| Formula | Space group | Case | Theory | Result |
|---|---|---|---|---|
| monoclinic SiTeS | P2₁/c, No. 14 | - | r2SCAN+rVV10 | ρ_calc 3.57 g/cc; energy relative to the most stable decomposition products 29 meV per atom; atomisation energy per atom 3.85 eV per atom |
| orthorhombic Sr₂Pt₈As | Amm2, No. 38 | point defect Hᵢ | DFT (r2SCAN) | H-induced change in net cell magnetic moment (one atom added) 0.00 Bohr magnetons |
| In3Mo15S19 | P21/m | (010) surface | DFT (r2SCAN) | E_surf 0.69 J m⁻² |
| tetragonal Sc₃Mg₃In₂ | P4/mmm, No. 123 | - | r2SCAN+rVV10 | bulk modulus K 57 GPa |
| rhombohedral Ta₅Ga₂C₃ | R3̄m, No. 166 | (011̄8)-oriented surface | DFT (r2SCAN) | workfunction 3.87 eV |
| hexagonal Ti₄InN | P6₃/mmc, No. 194 | - | DFT (r2SCAN) | enthalpy of formation -0.70 eV per atom |
| monoclinic Ag₈Cd₄PdGe₃Te₁₂Se₄ | Cm, No. 8 | - | r2SCAN+rVV10 | net magnetic moment μ 0.00 μB/atom |
| orthorhombic Mg₅₆GeSi₇N₄₈ | F222, No. 22 | - | hybrid DFT (HSE06) | calculated energy band gap 2.78 eV |